DFT results

Q: What does r2SCAN+rVV10 with HSE06 band edges give for the D03 LaMg<sub>3</sub>(111)/paraelectric barium aluminate (0001) interface (remark: this method failed a lab check: a barrier's change between two metals on one substrate)?
A: The Φ<sub>Bn</sub> is 0.48 eV and the Φ<sub>Bp</sub> is 5.16 eV.

Task: estimate the r2SCAN with HSE06 band edges result for calcium disilicide on AlGaN<sub>2</sub>(000-1) (remark: this method failed its lab check).
Answer: Φ<sub>Bn</sub> 1.92 eV and Φ<sub>Bp</sub> 2.26 eV

Q: What does r2SCAN+rVV10 with HSE06 band edges give for the tetragonal Ti<sub>5</sub>Se<sub>4</sub>(100)/trirutile magnesium tantalate (101) interface (remark: this method failed a lab check: a barrier's change between two metals on one substrate)?
A: The Φ<sub>Bn</sub> is 0.44 eV and the Φ<sub>Bp</sub> is 4.00 eV.

Task: estimate the r2SCAN+rVV10 with HSE06 band edges result for the fluorite-type nickel disilicide (111)/hexagonal BaAgSb(0001) interface (remark: this method failed a lab check: a barrier's change between two metals on one substrate).
Answer: Φ<sub>Bn</sub> 0.83 eV and Φ<sub>Bp</sub> -0.48 eV

Q: What does r2SCAN+rVV10 with HSE06 band edges give for the L12 HfIr<sub>3</sub>(110)/monoclinic ScAl<sub>3</sub>N<sub>4</sub>(010) [wurtzite (11-20)] interface (remark: this method failed a lab check: a barrier's change between two metals on one substrate)?
A: The Φ<sub>Bn</sub> is 2.52 eV and the Φ<sub>Bp</sub> is 2.52 eV.

Q: What does r2SCAN+rVV10 with HSE06 band edges give for the tetragonal titanium aluminide (110)/cubic strontium titanate (100) interface (remark: this method failed a lab check: a barrier's change between two metals on one substrate)?
A: The Φ<sub>Bn</sub> is 0.21 eV and the Φ<sub>Bp</sub> is 3.13 eV.

Task: estimate the r2SCAN+rVV10 with HSE06 band edges result for the orthorhombic Cu<sub>3</sub>Sn(100)/monoclinic tantalum pentoxide (100) interface (remark: this method failed a lab check: a barrier's change between two metals on one substrate).
Answer: Φ<sub>Bn</sub> 0.50 eV and Φ<sub>Bp</sub> 4.19 eV

Task: estimate the r2SCAN+rVV10 with HSE06 band edges result for the CsCl-type LiTl(100)/tetragonal cadmium germanium arsenide (110) interface (remark: this method failed a lab check: a barrier's change between two metals on one substrate).
Answer: Φ<sub>Bn</sub> -0.06 eV and Φ<sub>Bp</sub> 0.51 eV